{"compound": "Co2PdPt5", "space_group": "I4/mmm", "method": "DFT (PBEsol)", "electronic DOS in a window of about ±0.2 eV centered on the Fermi energy [states/eV per atom]": 1.362, "spin polarization P close to the Fermi level [%]": -46.48, "maximum local spin moment [μ_B]": 1.938}
{"compound": "HI2KSn", "space_group": "P2_1/m", "method": "DD-RSH-CAM", "calculated band gap [eV]": 3.59}
{"compound": "Ru2Sc3Zn", "space_group": "P4/mmm", "method": "HISS", "cell volume per atom [Å³ per atom]": 17.2}
{"compound": "Lu2O2Se", "space_group": "P-3m1", "method": "r2SCAN+rVV10", "E_f [eV atom⁻¹]": -3.41}